Formula & Symmetry & System & Theory & Remark & Density of states within about 0.2 eV of the Fermi level [states/eV per atom] \\
\hline
CuPt-ordered Ga2AsSb & R3m & (11-20) surface, 6.3 Å film & DFT-PBEsol & doubtful & 0.078 \\
IrSi & - & (100)-oriented film, film thickness ~8 Å & optB86b-vdW & - & 0.647 \\